DFT results

hexagonal Cd₃PrAs₃ in #194 was studied in HSE06 (remark: 4f levels left out), where its calculated VBM–CBM gap equals 0.8 eV.
rhombohedral Rh₄Mn₃As in #166 was studied in r2SCAN, where its calculated VBM–CBM gap equals 0.0 eV.
Within r2SCAN, trigonal Cu₃LuSe₃ in #162 is found to have a calculated VBM–CBM gap of 1.3 eV.
Within HSE06, Cs2TiS3 in Cmcm is found to have a calculated VBM–CBM gap of 2.3 eV.
tetragonal Hg₃RuSc₂ in #123 was studied in r2SCAN, where its calculated VBM–CBM gap equals 0.0 eV.
Within HSE06, Cs4Au2O in I-42m is found to have a calculated VBM–CBM gap of 1.6 eV.
CsLuO2 in I-42d was studied in r²SCANh, where its calculated VBM–CBM gap equals 4.4 eV.
Tl4BaSnTe4 in R-3m was studied in r²SCAN+rVV10, where its calculated VBM–CBM gap equals 0.9 eV.
Cs2RbGaF6 in Fm-3m was studied in r2SCAN, where its calculated VBM–CBM gap equals 7.2 eV.
Within PBE, orthorhombic CoTa₃Ge in #26 is found to have a calculated VBM–CBM gap of 0.0 eV.
Within HSE06, rhombohedral Zr₂CCl₂ in #166 is found to have a calculated VBM–CBM gap of 0.0 eV.
Within HSE06, orthorhombic CrBe₃N₄ in #31 is found to have a calculated VBM–CBM gap of 2.9 eV.
orthorhombic iron germanium sulfide (Fe₂GeS₄) in #31 was studied in r2SCAN, where its calculated VBM–CBM gap equals 0.5 eV. When Fe2GeS4 (Pnma) is measured, the band gap is 1.36 eV (direct).
Within HSE06, rhombohedral RbNaB₂F₈ in #155 is found to have a calculated VBM–CBM gap of 10.0 eV.
Within HSE06, rhombohedral SnZn₂Ca₂N₄ in #166 is found to have a calculated VBM–CBM gap of 1.9 eV.
Within r2SCAN, tetragonal Bi₂Ac₃Sb in #139 is found to have a calculated VBM–CBM gap of 0.0 eV.